Task: estimate the DFT-PBEsol result for LaHfNO2 (space group I212121).
Answer: formation enthalpy -2.89 eV per atom

Task: estimate the WC result for ilmenite-type zinc metatitanate (space group #148) (remark: doubtful: it includes the strain energy of another functional's geometry).
Answer: formation enthalpy -2.46 eV per atom
In experiments on it, the formation enthalpy is -309.1 kcal/mol, or -2.681 eV/atom (298 K).

Q: What does DFT-HSE06 give for Hf2TaS3Te3 (space group #156) (remark: doubtful: it includes the strain energy of another functional's geometry)?
A: The formation enthalpy is -1.09 eV per atom.

Task: estimate the r2SCAN-L result for MgCdHgZnTe4 (space group #6).
Answer: formation enthalpy -0.54 eV per atom

Task: estimate the DFT-HSE06 result for NbAl5 (space group #8) (remark: doubtful: it includes the strain energy of another functional's geometry).
Answer: formation enthalpy -0.19 eV per atom

Task: estimate the SCAN result for Zr6Si2Al (space group P-62m).
Answer: formation enthalpy -0.58 eV per atom

Task: estimate the PBEsol+D3 result for Cu2SiS3 (space group Imm2).
Answer: formation enthalpy -0.56 eV per atom

Q: What does WC give for HfNb3CN3 (space group #156) (remark: doubtful: it includes the strain energy of another functional's geometry)?
A: The formation enthalpy is -1.26 eV per atom.

Task: estimate the DFT (LDA) result for TiY3N4 (space group #6).
Answer: formation enthalpy -1.93 eV per atom

Task: estimate the DFT-HSE06 result for PbC2Si5 (space group #8).
Answer: formation enthalpy 0.49 eV per atom

Task: estimate the SevenNet-l3i5 (machine-learned potential) result for Sc2PbSnO6 (space group #146).
Answer: formation enthalpy -2.42 eV per atom

Task: estimate the optPBE-vdW result for Cu2In2SO3 (space group #8).
Answer: formation enthalpy -1.02 eV per atom